First-principles data

With r2SCAN+rVV10, we obtain for Bi substituting for Te in Hg4S2SeTe (space group I-42m) (1 in 4) (remark: doubtful) a net spin magnetic moment per cell of 0.259 μB and a maximum local spin moment of 0.096 μB. With r2SCAN+rVV10, we obtain for a neutral O vacancy (next to 1 Mn and 1 W) in Ba3Mn2WO9 (space group P-3m1) (30-atom cell, from the pure elements) (remark: doubtful: it includes the strain energy of another functional's geometry) an energy of formation of 5.14 eV. Calculations on a neutral Ag interstitial in RbAg3Se2 (space group P-3m1) (36-atom cell) with DFT-PBEsol yield a computed largest eigenvalue gap in the neighborhood of the Fermi level of 1.038 eV and a computed electronic gap between occupied and empty levels of 0.000 eV. With r2SCAN+rVV10, we obtain for Cd_{Mn} in L12 Mn3Ge (site fraction 1/24) a substitutional energy of 0.84 eV. With r2SCAN+D3(BJ), we obtain for Te_{Se} (4-fold site) in NaSe2 (space group I-42d) (site fraction 1/32) a substitutional energy of 0.32 eV. Calculations on ordered Ga0.75Al0.25P0.5Sb0.5 (space group Pmm2) with r2SCAN+D3(BJ) yield a ΔHf of -0.32 eV/atom. With PBEsol+DMFT, we obtain for neutral Cu_{i} in RuBr3 (space group P63/mcm) (supercell of 24 atoms) a maximum long-time d-shell magnetic moment in the paramagnetic phase of 0.211 μB and a largest instantaneous d-electron local moment of 1.383 μB. Calculations on HfTiZnN (space group Cmcm) with DFT-PBEsol yield a θD from the mean sound velocity of 474.6 K. With DFT (LDA), we obtain for Ni_{Cu} (next to 3 Ag and 9 Cu) in Co2AgCu3 (space group P3m1) (doped with 16.7% nickel) an average DOS within approximately ±0.4 eV of the Fermi level of 0.729 states/eV per atom, a degree of spin polarisation around EF of -37.89 %, a net spin magnetic moment per cell of 6.415 μB and a maximum local spin moment of 1.591 μB. Calculations on a neutral C-on-S antisite (next to 6 Ti) in ZrTi3C2S2 (space group P3m1) (32-atom cell, from the pure elements) with hybrid DFT (HSE06) (remark: doubtful: it includes the strain energy of another functional's geometry) yield an energy of formation of 3.61 eV. Calculations on neutral v_{Mg} (11-fold site) in BaMg6Zn4 (space group P-6m2) (supercell of 33 atoms) with DFT-PBEsol yield an average DOS within approximately ±0.4 eV of the Fermi level of 0.455 states/eV per atom. Calculations on Zr3CuAl3Si2 (space group P-62m) with PET-MAD-S 1.6 (machine-learned potential) yield a ΔHf of -0.66 eV/atom.